Calculated properties

With DFT (r2SCAN), we obtain for TaNb2V3N6 in P31m (remark: doubtful: it includes the strain energy of another functional's geometry) a ΔH_mix relative to NbVN2 (P3m1) and TaVN2 (P3m1) of -0.481 meV atom⁻¹.